Simulation summary

[GGA-PBEsol] Co (P63/mmc), cleavage through a sheet of interstitial F in the (0001) plane, 4.78 F per nm² or 1 per 4 primitive cells of the plane, neutral cell, cut between atomic planes 1.98 Å apart (remark: not checked against measurements): change in the rigid work of separation per F atom (from the pure crystal's) = -4.24 eV, peak traction (in rigid separation) = 13.3 GPa, relative change in the peak traction (from the pure crystal's) = -63.3 %